formula & symmetry & system & theory & remark & result \\
\hline
diamond-cubic Ge & Fd-3m & Bi on Ge's site next to Sn on Ge's site & hybrid DFT (HSE06) & - & binding energy of the complex for (Bi_Ge-Sn_Ge)[1+] formed from Bi_Ge[1+] + Sn_Ge[0] (energy released on pairing) -0.02 eV \\
Ba2TmNbO6 & Fm-3m & Ba vacancy & r²SCAN with HSE06 band edges & further charges may be stable & PL band width W(300 K) for electron capture by the -1 state 0.66 eV \\
Cs3AsS4 & Pnma & As on S's site, site 8d at 0.17 0.59 0.96 & r²SCAN+rVV10 with HSE06 band edges & - & unpaired electron count at charge +2 1; unpaired electron count at charge +1 0.00; unpaired electron count at charge 0 1; unpaired electron count at charge -1 0.00 \\
corundum (Al2O3) & - & defect pair of a substitutional zirconium impurity at the aluminum site and a substitutional magnesium impurity at the aluminum site & DFT (r2SCAN) & - & minimum computed energy of the pair at 3.85 Å relative to the pair at its shortest separation (total charge 0) 0.15 eV \\
SrBi2O6 & P-31m & vacant bismuth site, chemical potential limit: equilibrium with host decomposition phases & r²SCAN with HSE06 band edges & - & defect formation energy E^f for a mid-gap Fermi level 3.09 eV \\
GeAsS & Pnna & vacant germanium site, Wyckoff position 4c at (0.25, 0, 0.24) & hybrid DFT (HSE06) & further charges may be stable & (0/2+) level relative to the valence band maximum 0.54 eV; (0/2+) level's depth below the conduction band minimum 2.04 eV; acceptor ionization energy (1-/0) 0.98 eV; (1-/0) level's depth below the conduction band minimum 1.61 eV; (2-/1-) level relative to the valence band maximum 1.95 eV; (2-/1-) level's depth below the conduction band minimum 0.64 eV \\
monoclinic HfO2 & P21/c & Ba on Hf's site next to Ca on Hf's site & DFT (r2SCAN) & the host may rearrange around Ba_Hf–Ca_Hf(+1); a lower state of Ba_Hf–Ca_Hf(+1) may be missing; the host may rearrange around Ba_Hf–Ca_Hf(0) & (0/1+) level relative to the valence band maximum 0.22 eV \\
Cd4Te3S & Pmn2_1 & (110) surface plane, top layer CdS, then CdTe & r²SCAN+rVV10 & - & mean in-plane tensile surface stress 0.1 N/m \\
bixbyite In2O3 & - & vacancy-assisted diffusion of substitutional tin on indium sites, charge state -2 & DFT (r2SCAN) & this method missed its lab check & E_mig for diffusion in three dimensions 2.75 eV \\
GaAlTe3 & Cc & tellurium on the aluminum site, at the defect's most favorable μ limit & r²SCAN+rVV10 with HSE06 band edges & further charges may be stable & formation energy at the VBM for charge state +2 1.51 eV; formation energy at the VBM for charge state +1 1.09 eV; formation energy at the VBM for charge state 0 1.41 eV; formation energy at the VBM for charge state -1 2.05 eV; formation energy at the VBM for charge state -2 3.41 eV; formation energy at the VBM for charge state -3 4.76 eV \\
zinc blende ZnTe & - & neutral vacant zinc site, zinc-rich environment & r²SCAN+rVV10 & - & formation energy E_f 2.51 eV \\
MgGa2GeN4 & I-42m & substitutional aluminum impurity at the germanium site, at the defect's most favorable μ limit & r²SCAN with HSE06 band edges & further charges may be stable & formation energy at the VBM for charge state +1 2.33 eV; formation energy at the VBM for charge state 0 1.78 eV; formation energy at the VBM for charge state -1 2.55 eV \\
GaGeTe & R-3m & substitutional antimony impurity at the tellurium site, at the defect's most favorable μ limit & r²SCAN+rVV10 with HSE06 band edges & - & defect formation energy E^f for a mid-gap Fermi level 0.19 eV \\
half-Heusler NbRuSb & F-43m & (111) surface plane, top layer Nb, then Ru, from the bulk band edges & DFT (r2SCAN) & - & VBM depth below vacuum 3.67 eV \\
CdBeO2 & I-42d & (101) surface, ending in half a plane of O over Cd, from the bulk band edges & hybrid DFT (HSE06) & - & VBM depth below vacuum 6.19 eV \\
Ba2GaGeN & P21/m & neutral Ba vacancy, site 2e at 0.2 0.25 0.96, Ba-rich & r²SCAN+rVV10 & - & formation energy E_f 3.76 eV \\